First-principles data

With DFT (r2SCAN), we obtain for substitutional B on the Ta site in amorphous Ru$_{50}$Ta$_{50}$ (mean over sites) (remark: not checked against measurements; a learned potential made the glass; some hops differ from the host atom's; only 1 site gave a value; sites were chosen for an easy hop of the host's atom) an impurity–vacancy binding energy with a neighboring V_Ta (positive values mean attraction) of 0.40 eV.
With HSE06//r²SCAN+rVV10, we obtain for β-Si3N4(0001) with 6.0 Si-H and 6.0 NH per nm² (remark: a thin slab's edges, which may be those of its other face) an absolute VBM position (vacuum level = 0) of -5.73 eV.
Calculations on a Zn atom (bonded to 4 O; 2.30 Å from the defect) at interstitial H (charge -1; as a hydroxyl; nearest metals Zn at 2.3 Å, Zn at 2.3 Å, Ga at 2.5 Å, Ga at 2.8 Å and In at 3.0 Å) in amorphous oxide with a metal composition of In:Ga:Zn = 1:1:2 with HSE06 on r²SCAN geometries (remark: such values missed their lab check; a learned potential made the glass; metals trap two of the electrons, and in HSE06 such forms are almost never as stable as charge +1) yield a ⁶⁷Zn quadrupolar coupling constant C_Q of 18.5 MHz.
With r²SCAN+rVV10, we obtain for the etch step CH3F(g) → CH3 (on 1 Si) + F (on 1 Si) (CH3F breaking its C-F bond) on bare Si(100), with buckled dimers (p(2×2)) (1.18 nm² cell) (remark: not checked against measurements) a reaction barrier with respect to the adsorbed reactant of 0.14 eV, an energy of the TS referenced to the separated reactants of -0.36 eV, a reverse reaction barrier of 3.45 eV and an overall barrier (largest rise from any state to a later one) of 0.14 eV.